Calculated properties

CrIr3 [No. 221] | PBEsol+DMFT | highest long-lived on-site d-electron moment in the paramagnetic (PM) phase: 1.089 μ_B | largest instantaneous d-electron local moment: 2.305 μ_B | quasiparticle mass enhancement: 1.792
GaPV2O8 [C2/m], on the lattice of AlGaV2O8 | PBEsol+DMFT | highest long-lived on-site d-electron moment in the paramagnetic (PM) phase: 0.977 μ_B | largest instantaneous d-electron local moment: 1.559 μ_B
P2ScTiV2 [No. 107], lattice parameters set to ScZrV2P2 values | PBEsol+DMFT | highest long-lived on-site d-electron moment in the paramagnetic (PM) phase: 0.155 μ_B | largest instantaneous d-electron local moment: 1.822 μ_B | quasiparticle mass enhancement: 1.211
CrPtRh2 [No. 12] | PBEsol+DMFT | highest long-lived on-site d-electron moment in the paramagnetic (PM) phase: 2.448 μ_B | largest instantaneous d-electron local moment: 3.072 μ_B
TiMnIrNi [Pmmm] | PBEsol+DMFT (remark: not the ground state) | highest long-lived on-site d-electron moment in the paramagnetic (PM) phase: 3.254 μ_B | largest instantaneous d-electron local moment: 3.478 μ_B
CaGeRh3Sn [No. 187] | PBEsol+DMFT | highest long-lived on-site d-electron moment in the paramagnetic (PM) phase: 0.040 μ_B | largest instantaneous d-electron local moment: 1.123 μ_B | quasiparticle mass enhancement: 1.089
Fe2LaSi2 [No. 139] | PBEsol+DMFT | highest long-lived on-site d-electron moment in the paramagnetic (PM) phase: 0.305 μ_B | largest instantaneous d-electron local moment: 1.721 μ_B | quasiparticle mass enhancement: 1.360
Nb2ZnCl6 [C2/m], on the lattice of Nb2CdCl6 | PBEsol+DMFT | highest long-lived on-site d-electron moment in the paramagnetic (PM) phase: 0.260 μ_B | largest instantaneous d-electron local moment: 1.606 μ_B | quasiparticle mass enhancement: 1.384
RhSiY [No. 129] | PBEsol+DMFT | highest long-lived on-site d-electron moment in the paramagnetic (PM) phase: 0.049 μ_B | largest instantaneous d-electron local moment: 1.197 μ_B | quasiparticle mass enhancement: 1.019
AlB2-type B2Ti, -2.25% axial strain in the [11-20] direction | PBEsol+DMFT | highest long-lived on-site d-electron moment in the paramagnetic (PM) phase: 0.000 μ_B | largest instantaneous d-electron local moment: 1.552 μ_B | quasiparticle mass enhancement: 1.085
CdMnTe2 [Pmm2] | PBEsol+DMFT (remark: not the ground state) | highest long-lived on-site d-electron moment in the paramagnetic (PM) phase: 4.830 μ_B | largest instantaneous d-electron local moment: 4.848 μ_B
Ta4Nb3 [P6/mmm], -3.6% biaxial strain in the (0001) plane | PBEsol+DMFT | highest long-lived on-site d-electron moment in the paramagnetic (PM) phase: 0.055 μ_B | largest instantaneous d-electron local moment: 1.710 μ_B | quasiparticle mass enhancement: 1.028
Hf2TiSe3Te3 [P3m1] | PBEsol+DMFT | highest long-lived on-site d-electron moment in the paramagnetic (PM) phase: 0.090 μ_B | largest instantaneous d-electron local moment: 1.527 μ_B | quasiparticle mass enhancement: 1.093
SrCr2F6 [P-31m] | PBEsol+DMFT | highest long-lived on-site d-electron moment in the paramagnetic (PM) phase: 3.929 μ_B | largest instantaneous d-electron local moment: 3.951 μ_B
B4Co2Ta [No. 71] | PBEsol+DMFT | highest long-lived on-site d-electron moment in the paramagnetic (PM) phase: 0.097 μ_B | largest instantaneous d-electron local moment: 1.416 μ_B | quasiparticle mass enhancement: 1.232
AsSiV6 [No. 200] | PBEsol+DMFT | highest long-lived on-site d-electron moment in the paramagnetic (PM) phase: 0.205 μ_B | largest instantaneous d-electron local moment: 1.864 μ_B | quasiparticle mass enhancement: 1.273